DFT results

ZnMnSe2 in I-42d, temperature: 300, mass of: Zn, mass: 184.0
functional: Boltzmann equation in the hybrid HSE06, with Zn's mass set to 184
remark: without scattering by spins
direction-averaged lattice thermal conductivity κ_lat at 300 K from the HSE06 phonon BTE with one element's atomic mass altered: 7.65 W/(m K)
largest principal value of the HSE06 BTE lattice thermal conductivity tensor at 300 K after mass substitution on one element: 7.80 W/(m K)
phonon thermal conductivity κph in the lowest-κ direction at 300 K, from the Boltzmann equation with the HSE06 hybrid functional and a modified mass for one element: 7.58 W/(m K)
κL,max/κL,min at 300 K (HSE06 phonon BTE, mass of one element altered): 1.03
mean lattice thermal conductivity κl at 300 K from HSE06 Boltzmann transport, with all elements monoisotopic and one assigned a different mass: 7.82 W/(m K)
a-axis phonon thermal conductivity κph at T = 300 K from HSE06 Boltzmann transport with one element's mass artificially changed: 7.58 W/(m K)

Pt2Ga2O7 in C2/m, temperature: 300, mass of: Pt, mass: 118.7
functional: Boltzmann equation in the hybrid HSE06, with Pt's mass set to 118.7
direction-averaged lattice thermal conductivity κ_lat at 300 K from the HSE06 phonon BTE with one element's atomic mass altered: 16.69 W/(m K)
largest principal value of the HSE06 BTE lattice thermal conductivity tensor at 300 K after mass substitution on one element: 35.10 W/(m K)
phonon thermal conductivity κph in the lowest-κ direction at 300 K, from the Boltzmann equation with the HSE06 hybrid functional and a modified mass for one element: 5.78 W/(m K)
κL,max/κL,min at 300 K (HSE06 phonon BTE, mass of one element altered): 6.07
mean lattice thermal conductivity κl at 300 K from HSE06 Boltzmann transport, with all elements monoisotopic and one assigned a different mass: 16.82 W/(m K)
mean frequency-normalised phonon broadening at 300 K from HSE06 Boltzmann transport with one element's atomic mass artificially changed: 0.99 %

Nd4Ti3O12 (neodymium titanium oxide) in R-3, temperature: 300, mass of: Nd, mass: 247.0
functional: Boltzmann equation in the hybrid HSE06, with Nd's mass set to 247
direction-averaged lattice thermal conductivity κ_lat at 300 K from the HSE06 phonon BTE with one element's atomic mass altered: 1.87 W/(m K)
largest principal value of the HSE06 BTE lattice thermal conductivity tensor at 300 K after mass substitution on one element: 1.92 W/(m K)
phonon thermal conductivity κph in the lowest-κ direction at 300 K, from the Boltzmann equation with the HSE06 hybrid functional and a modified mass for one element: 1.77 W/(m K)
κL,max/κL,min at 300 K (HSE06 phonon BTE, mass of one element altered): 1.08
mean lattice thermal conductivity κl at 300 K from HSE06 Boltzmann transport, with all elements monoisotopic and one assigned a different mass: 1.87 W/(m K)
mean frequency-normalised phonon broadening at 300 K from HSE06 Boltzmann transport with one element's atomic mass artificially changed: 4.67 %